r2SCAN predicts that N migration by the vacancy mechanism in zinc-blende InP (space group F-43m) (path: the lowest for long-range travel, on P's site, paired with a vacancy of P, charge +1) has a diffusion barrier of 2.53 eV.
DD-r2SCAN predicts that platinum at an interstitial site (Pt(i)) in low quartz (SiO2) (lowest-energy configuration for each charge state) (remark: not checked against measurements) has a relaxation volume ΔV_rel of the 0 charge state of 24.7 Å3, a slope of the defect formation energy versus biaxial strain in the (001) plane (tensile positive) for charge state 0 of -100 meV/%, a minimum ∂E_form/∂ε over orientations, uniaxial tension along [100] with lateral relaxation, charge state 0 of -76 meV/% and a strain sensitivity of the defect formation energy under [100] uniaxial tensile stress, signed maximum over orientations (q = 0) of -20 meV/%.
LAK on r2SCAN geometries predicts that a Zn atom (bonded to 4 O at 1.92 to 2.15 Å) in amorphous In-Ga-Zn oxide (In:Ga:Zn = 1:3:2) (defect-free, quenched sample 1) (remark: such values missed their lab check; a learned potential made the glass) has a C_Q(⁶⁷Zn) of 22.8 MHz.
harmonic transition-state theory on optB88-vdW//rev-vdW-DF2 predicts that Ti(HI)(NH)I(a) → Ti(NH)I(a) + HI(a), TiN(100), N/Ti termination (remark: the same calculation in rev-vdW-DF2 missed its lab check on barriers) has a base-10 logarithm of the forward reaction rate constant in s⁻¹ at 200 °C of 10.1, a base-10 logarithm of the forward reaction rate constant in s⁻¹ at 300 °C of 10.7, a base-10 logarithm of the forward reaction rate constant in s⁻¹ at 400 °C of 11.1 and a log10 of the site-normalized backward rate constant in s⁻¹ at unit coverages, 300 °C of 12.7.